Calculated properties

Compound; Space group; Functional; Magnetic moment [μB per atom]
Sc2Co; I4/mcm; r2SCAN+rVV10; 0.00
strontium gallium tantalate (Sr2GaTaO6); I4/m, No. 87; HSE06; 0.00